AgNiS4 (space group P2/c), neutral Ag vacancy defect, 24-atom simulation cell, with respect to the elemental phases
functional: r2SCAN
E_f: 0.78 eV

CaMg5Y4 (space group P4/mmm), neutral Y-on-Mg antisite (site 2 of 3), 40-atom cell, from the pure elements
functional: PBEsol
E_f: 0.84 eV